First-principles data

the surface formed by adsorbing HCl on bare AlN(10-10) at an areal density of 6.5 nm⁻² (0.93 nm² cell) was studied in r²SCAN+rVV10 (remark: from a provisional projection), where its ⟨ICOHP⟩ of H–N bonds, added H bound to 1 N equals -8.49 eV and its avg. H-N bond order from ICOBI, added H on 1 N equals 0.81.
Within r²SCAN+rVV10, β-Si3N4(0001) precovered with 6.0 F nm⁻² and 6.0 NH nm⁻², with a further 1.3 HF nm⁻² adsorbed (1.50 nm² cell) (remark: a rebuilt layer, which a real surface needn't reach; from a provisional projection) is found to have a ⟨ICOHP⟩ of H–N bonds, added H bound to 1 N of -8.94 eV and an avg. H-N bond order from ICOBI, added H on 1 N of 0.85.